Computed values

At the PET-OMAD-S (machine-learned potential) level, Mg4AlSn (space group P4/mmm) shows an elastic constant C44 of 24.01 GPa, a Poisson's ratio (Hill average) of 0.283, a longitudinal speed of sound in a polycrystal of 4.952 km/s, a transverse speed of sound in a polycrystal of 2.723 km/s and an elastic Debye temperature of 309.9 K.